Simulation summary

We ran DFT-PBEsol on orthorhombic AuCs$_{4}$Br$_{3}$ [Cmmm, No. 65] and found that its formation energy is -1.46 eV per atom. When tetragonal MgLi$_{2}$GeTe$_{4}$ [I$\bar{4}$, No. 82] (under biaxial strain of +1% in the (001) plane) is calculated with CHGNet 0.3.0 (machine-learned potential), the volume is 31.1 Å³ per atom. We ran PET-OMat-S+D3(BJ) (machine-learned potential) on monoclinic ordered Cs$_{1.5}$K$_{0.5}$AgP [Pm, No. 6] and found that its shear modulus (Hill average) is 8.68 GPa, its Young's modulus (Hill average) is 22.31 GPa, its Poisson's ratio (Hill average) is 0.285, its longitudinal speed of sound in a polycrystal is 2.514 km/s, its transverse speed of sound in a polycrystal is 1.379 km/s and its elastic Debye temperature is 143.4 K. We ran HISS on trigonal Pb$_{3}$ZnMg$_{2}$Se$_{3}$Te$_{3}$ [P31m, No. 157] and found that its mean electron effective mass is 0.21 electron masses. We ran DFT-r2SCAN on tetragonal Al$_{2}$ZnHf [I4/mmm, No. 139] (in the unit cell of TaZnAl$_{2}$) and found that its resistivity times mean free path, ρλ (in the basal plane) is 9.593 10⁻¹⁶ Ω m² and its resistivity times mean free path, ρλ (along c) is 9.238 10⁻¹⁶ Ω m². We ran EAM (force field) on hcp Ru [P63/mmc] (+1.5% uniaxial strain along [0001]) and found that its lowest optical phonon at the zone centre (negative if imaginary) is 181.6 cm⁻¹. When orthorhombic ordered MgS$_{0.2}$Se$_{0.8}$ [Immm, No. 71] (at a pressure of 6 GPa) is calculated with r2SCAN-L, the volume is 18.2 Å³ per atom. When InGa7As8 [R3m] (on the lattice of InGa7P8) is calculated with DFT (LDA), the computed smallest direct gap is 0.697 eV.